- Ag2AlCu in Cm, no. 8, ordered, space group Cm, 50% unlike pairs: PBEsol+D3 (remark: doubtful: it includes the strain energy of another functional's geometry) enthalpy of formation -0.13 eV/atom